Computed values

DFT (r2SCAN) predicts that TiMo7(111) (P4/mmm) has a work function of 4.0 eV. r2SCAN+rVV10 gives BaSnS3 (P21/c) a net moment of 0.0 μB/atom. r2SCAN+rVV10 with HSE06 band edges gives RbI(100) with a Mg(10-10) overlayer (remark: this method failed a lab check: a barrier's change between two metals on one substrate) an electron barrier of 1.16 eV and a hole barrier of 3.44 eV. r2SCAN+rVV10 gives Fd-3m MgCu2(110) on R-3c AlF3(10-14), fit 2 (remark: this method failed a lab check: work of separation) a work of separation of 0.765 J/m².